We ran MS-B86bl on a 2D slab of orthorhombic ReMoS<sub>3</sub>Te (Pmn2<sub>1</sub>, no. 31) (1 layer) (remark: doubtful) and found that its E<sub>vac</sub> − E<sub>F</sub> is 4.44 eV.

We ran HISS on monoclinic ordered Sr<sub>0.2</sub>Ca<sub>0.8</sub>S(110) surface (C2/m, no. 12) (11.4 Å film) (remark: doubtful: it includes the strain energy of another functional's geometry) and found that its E<sub>surf</sub> is 1.13 J/m².

We ran OFR2 on a neutral S-site vacancy (site 1 of 4) in orthorhombic Mo<sub>3</sub>TiS<sub>8</sub> (Pmm2, no. 25) (24-atom cell) and found that its electronic density of states near the Fermi level (within about 0.4 eV) is 0.226 states/eV per atom.

We ran BEEF-vdW on a neutral Mo-on-Ta antisite in rhombohedral Mo<sub>2</sub>TaTi<sub>2</sub> (R-3m, no. 166) (35-atom cell) and found that its electronic density of states near the Fermi level (within about 0.4 eV) is 1.136 states/eV per atom.